## InGaZnO4 with an amorphous structure, O atom (bonded to 1 In, 1 Ga and 2 Zn; 3.45 Å from the defect) at an O vacancy holding one H (charge +1; as H on metal; the missing O was bonded to 2 In, 1 Ga and 1 Zn; nearest metals Ga at 1.7 Å, In at 2.4 Å, Zn at 2.6 Å, In at 2.8 Å and Zn at 3.2 Å)
r²SCAN results
remark: such values missed their lab check; a learned potential made the glass; the sign means little, as η is near 1
¹⁷O quadrupolar coupling constant C_Q: 3.16 MHz
quadrupole asymmetry parameter η: 0.95